Calculated properties

Within LAK on r2SCAN geometries, an O atom (bonded to 1 In, 1 Ga and 1 Zn; 2.84 Å from the defect) at an O vacancy (charge +2; the missing O was bonded to 2 In and 1 Ga; nearest metals In at 1.9 Å, In at 2.5 Å, Ga at 2.7 Å, Ga at 3.4 Å and In at 3.8 Å) in low-density amorphous structure of InGaZnO4 at 4.75 grams per cubic centimetre (remark: such values missed their lab check; a learned potential made the glass) is found to have a quadrupole coupling C_Q of ¹⁷O of 5.94 MHz.